MnTe₄Ti (P2/m)
functional: r2SCAN+rVV10
Mn 3d orbital occupancy per atom: 5.5
centroid of the occupied Mn 3d PDOS (EF = 0): -3.36 eV
Ti 3d orbital occupancy per atom: 2.8
centroid of the occupied Ti 3d PDOS (EF = 0): -2.25 eV
Te 5s orbital occupancy per atom: 1.9
centroid of the occupied Te 5s PDOS (EF = 0): -11.16 eV

Mg8Sn4Bi (Pm-3m)
functional: DFT-r2SCAN
Bi 6p orbital occupancy per atom: 3.9
centroid of the occupied Bi 6p PDOS (EF = 0): -3.67 eV

CoCs₂Cu₃F₁₂ (P1)
functional: r2SCAN+U
Cs 5p orbital occupancy per atom: 6.0
normalized first moment of the occupied Cs 5p projected density of states about the VBM: -5.96 eV
Cu 3d orbital occupancy per atom: 8.9
normalized first moment of the occupied Cu 3d projected density of states about the VBM: -3.95 eV
Co 3d orbital occupancy per atom: 6.6
normalized first moment of the occupied Co 3d projected density of states about the VBM: -5.51 eV

CoMnSb (P4/nmm)
functional: DFT-r2SCAN
Mn 3d orbital occupancy per atom: 5.6
centroid of the occupied Mn 3d PDOS (EF = 0): -2.94 eV
Co 3d orbital occupancy per atom: 8.0
centroid of the occupied Co 3d PDOS (EF = 0): -2.02 eV
Sb 5s orbital occupancy per atom: 1.7
centroid of the occupied Sb 5s PDOS (EF = 0): -10.13 eV

TlMnVF6 (C2)
functional: r2SCAN+U
V 3d orbital occupancy per atom: 2.9
normalized first moment of the occupied V 3d projected density of states about the VBM: -2.37 eV
F 2p orbital occupancy per atom: 5.7
normalized first moment of the occupied F 2p projected density of states about the VBM: -4.88 eV

K₆S₄Zn (P6₃mc)
functional: r2SCAN+rVV10
K 3p orbital occupancy per atom: 6.0
normalized first moment of the occupied K 3p projected density of states about the VBM: -13.22 eV
Zn 3d orbital occupancy per atom: 10
normalized first moment of the occupied Zn 3d projected density of states about the VBM: -5.34 eV
S 3p orbital occupancy per atom: 5.4
normalized first moment of the occupied S 3p projected density of states about the VBM: -0.79 eV

KSrMnO4 (P212121)
functional: r2SCAN+U
K 3p orbital occupancy per atom: 6.0
normalized first moment of the occupied K 3p projected density of states about the VBM: -12.56 eV
Mn 3d orbital occupancy per atom: 4.8
normalized first moment of the occupied Mn 3d projected density of states about the VBM: -4.42 eV
O 2p orbital occupancy per atom: 5.0
normalized first moment of the occupied O 2p projected density of states about the VBM: -2.95 eV

C9H18ClNO2 (P21)
functional: r2SCAN+rVV10
N 2p orbital occupancy per atom: 4.0
normalized first moment of the occupied N 2p projected density of states about the VBM: -6.94 eV
Cl 3p orbital occupancy per atom: 5.7
normalized first moment of the occupied Cl 3p projected density of states about the VBM: -0.26 eV

Cl₃EuIn (Cmcm)
functional: r2SCAN+rVV10
In 5p orbital occupancy per atom: 0.6
normalized first moment of the occupied In 5p projected density of states about the VBM: -5.72 eV
Cl 3p orbital occupancy per atom: 5.4
normalized first moment of the occupied Cl 3p projected density of states about the VBM: -5.32 eV

Ir₃Mg₂Ti (Cmmm)
functional: DFT-r2SCAN
Ti 3d orbital occupancy per atom: 2.8
centroid of the occupied Ti 3d PDOS (EF = 0): -2.79 eV
Ir 5d orbital occupancy per atom: 8.3
centroid of the occupied Ir 5d PDOS (EF = 0): -2.63 eV

CoKO₆Te (P312)
functional: r2SCAN+U
Te 5p orbital occupancy per atom: 1.2
normalized first moment of the occupied Te 5p projected density of states about the VBM: -4.90 eV
O 2p orbital occupancy per atom: 4.9
normalized first moment of the occupied O 2p projected density of states about the VBM: -2.26 eV

Br₆CsSrY (P3̄1c)
functional: r2SCAN+rVV10
Cs 5p orbital occupancy per atom: 6.0
normalized first moment of the occupied Cs 5p projected density of states about the VBM: -6.09 eV
Y 4d orbital occupancy per atom: 1.7
Br 4p orbital occupancy per atom: 5.6
normalized first moment of the occupied Br 4p projected density of states about the VBM: -0.82 eV

Rb2ZnSnSe4 (I-42m)
functional: r2SCAN+rVV10
Rb 4p orbital occupancy per atom: 6.0
normalized first moment of the occupied Rb 4p projected density of states about the VBM: -10.47 eV
Zn 3d orbital occupancy per atom: 10
normalized first moment of the occupied Zn 3d projected density of states about the VBM: -5.91 eV
Sn 5s orbital occupancy per atom: 1.3
normalized first moment of the occupied Sn 5s projected density of states about the VBM: -7.54 eV

Cu₂O₂SSeY₂ (P4mm)
functional: DFT-r2SCAN
Y 4d orbital occupancy per atom: 1.3
normalized first moment of the occupied Y 4d projected density of states about the VBM: -4.34 eV
Cu 3d orbital occupancy per atom: 9.8
normalized first moment of the occupied Cu 3d projected density of states about the VBM: -2.14 eV
O 2p orbital occupancy per atom: 4.9
normalized first moment of the occupied O 2p projected density of states about the VBM: -3.96 eV

CrGa₅La (P4/mmm)
functional: DFT-r2SCAN
La 5d orbital occupancy per atom: 2.6
centroid of the occupied La 5d PDOS (EF = 0): -2.63 eV
La 4f orbital occupancy per atom: 0.2
centroid of the occupied La 4f PDOS (EF = 0): -1.45 eV
Cr 3d orbital occupancy per atom: 5.1
centroid of the occupied Cr 3d PDOS (EF = 0): -2.00 eV

GaIr₂Y₆ (Immm)
functional: DFT-r2SCAN
Ga 4p orbital occupancy per atom: 2.6
centroid of the occupied Ga 4p PDOS (EF = 0): -1.64 eV

F₆NpRbTl (P3̄1c)
functional: r2SCAN+U
Rb 4p orbital occupancy per atom: 6.0
normalized first moment of the occupied Rb 4p projected density of states about the VBM: -9.30 eV
Tl 6s orbital occupancy per atom: 1.9
normalized first moment of the occupied Tl 6s projected density of states about the VBM: -2.91 eV
Tl 6p orbital occupancy per atom: 0.3
normalized first moment of the occupied Tl 6p projected density of states about the VBM: -4.10 eV

GaIrSe3 (Pnma)
functional: DFT-r2SCAN
Ga 4s orbital occupancy per atom: 1.1
normalized first moment of the occupied Ga 4s projected density of states about the VBM: -7.04 eV
Ga 4p orbital occupancy per atom: 1.7
Ir 5d orbital occupancy per atom: 7.7
normalized first moment of the occupied Ir 5d projected density of states about the VBM: -2.40 eV
Se 4p orbital occupancy per atom: 4.3

C₁₉H₁₃Br₂N₃O₂ (C2/c)
functional: r2SCAN+rVV10
N 2p orbital occupancy per atom: 3.6
normalized first moment of the occupied N 2p projected density of states about the VBM: -5.45 eV
Br 4p orbital occupancy per atom: 5.1
normalized first moment of the occupied Br 4p projected density of states about the VBM: -2.53 eV

Pt₂Sc₃Y (Pmc2₁)
functional: DFT-r2SCAN
Y 4d orbital occupancy per atom: 2.1
centroid of the occupied Y 4d PDOS (EF = 0): -2.05 eV
Sc 3d orbital occupancy per atom: 1.8
centroid of the occupied Sc 3d PDOS (EF = 0): -1.81 eV
Pt 5d orbital occupancy per atom: 8.9
centroid of the occupied Pt 5d PDOS (EF = 0): -3.73 eV

AsNb₂S₁₀ (P2₁2₁2)
functional: r2SCAN+rVV10
Nb 4d orbital occupancy per atom: 4.0
normalized first moment of the occupied Nb 4d projected density of states about the VBM: -3.15 eV
As 4s orbital occupancy per atom: 1.2
normalized first moment of the occupied As 4s projected density of states about the VBM: -12.88 eV
As 4p orbital occupancy per atom: 2.7
S 3p orbital occupancy per atom: 4.3

Co₃O₈Sr₃ (Cm)
functional: r2SCAN+U
Co 3d orbital occupancy per atom: 6.8
normalized first moment of the occupied Co 3d projected density of states about the VBM: -4.99 eV
O 2p orbital occupancy per atom: 5.2
normalized first moment of the occupied O 2p projected density of states about the VBM: -2.75 eV

Ba₂CuF₁₄MgV₂ (C2/c)
functional: r2SCAN+U
Ba 5p orbital occupancy per atom: 6.0
normalized first moment of the occupied Ba 5p projected density of states about the VBM: -11.42 eV
Cu 3d orbital occupancy per atom: 9.2
normalized first moment of the occupied Cu 3d projected density of states about the VBM: -2.42 eV
V 3d orbital occupancy per atom: 2.9
normalized first moment of the occupied V 3d projected density of states about the VBM: -2.41 eV

KBeGaBr4 (P21/m)
functional: r2SCAN+rVV10
K 3p orbital occupancy per atom: 6.0
normalized first moment of the occupied K 3p projected density of states about the VBM: -12.24 eV
Ga 4s orbital occupancy per atom: 1.9
normalized first moment of the occupied Ga 4s projected density of states about the VBM: -2.57 eV
Ga 4p orbital occupancy per atom: 0.8
Br 4p orbital occupancy per atom: 5.4

IKO₆Rh (P312)
functional: DFT-r2SCAN
K 3p orbital occupancy per atom: 6.0
normalized first moment of the occupied K 3p projected density of states about the VBM: -11.53 eV
Rh 4d orbital occupancy per atom: 6.9
normalized first moment of the occupied Rh 4d projected density of states about the VBM: -3.21 eV
I 5p orbital occupancy per atom: 1.5
normalized first moment of the occupied I 5p projected density of states about the VBM: -7.01 eV

Cs₂F₆KLa (P2₁/c)
functional: DFT-r2SCAN
La 4f orbital occupancy per atom: 0.2
normalized first moment of the occupied La 4f projected density of states about the VBM: -0.43 eV
F 2p orbital occupancy per atom: 5.7
normalized first moment of the occupied F 2p projected density of states about the VBM: -0.60 eV

H₂KO₄Sb₂Te₂ (R3̄)
functional: DFT-r2SCAN
Te 5p orbital occupancy per atom: 4.2
normalized first moment of the occupied Te 5p projected density of states about the VBM: -2.43 eV

Li₃O₁₂SnV₄ (P1)
functional: r2SCAN+U
O 2p orbital occupancy per atom: 4.9
normalized first moment of the occupied O 2p projected density of states about the VBM: -3.90 eV

CaCoF₄ (I4₁/a)
functional: r2SCAN+U
Co 3d orbital occupancy per atom: 7.1
normalized first moment of the occupied Co 3d projected density of states about the VBM: -2.09 eV
F 2p orbital occupancy per atom: 5.8
normalized first moment of the occupied F 2p projected density of states about the VBM: -3.48 eV

ScPt2In (Cmcm)
functional: DFT-r2SCAN
In 5p orbital occupancy per atom: 2.1
centroid of the occupied In 5p PDOS (EF = 0): -3.55 eV

Al₄MgPd₃Y₂ (P4̄m2)
functional: DFT-r2SCAN
Y 4d orbital occupancy per atom: 2.0
centroid of the occupied Y 4d PDOS (EF = 0): -2.09 eV
Pd 4d orbital occupancy per atom: 9.3
centroid of the occupied Pd 4d PDOS (EF = 0): -3.71 eV
Al 3p orbital occupancy per atom: 2.4
centroid of the occupied Al 3p PDOS (EF = 0): -2.64 eV

ZnNiGe2O6 (P21/c)
functional: r2SCAN+U
Ge 4p orbital occupancy per atom: 1.0
normalized first moment of the occupied Ge 4p projected density of states about the VBM: -4.73 eV
O 2p orbital occupancy per atom: 5.1
normalized first moment of the occupied O 2p projected density of states about the VBM: -3.09 eV